According to r²SCAN, the (001) surface of Sr4ZrTi3O12 in P4/mmm (top layer TiO2, then SrO and ZrO2, from the bulk band edges) has a VBM depth below vacuum of 6.37 eV.